Simulation summary

Calculations on a nearest-neighbor S$_{\mathrm{P}}$–V$_{\mathrm{P}}$ pair in In1 P1 (charge +1, spin 1/2, about C1 symmetry, nucleus: P with 4 In at 2.55 to 2.57 Å, 2.57 Å from the atom with the most spin) with DD-PBE0 on HSE06 geometries (remark: this charge is never the stable one; the isotropic part lacks core polarization) yield a ³¹P Fermi contact hyperfine constant of 112 MHz and a ³¹P anisotropic hyperfine coupling constant b (A∥ = a + 2b) of 17.7 MHz.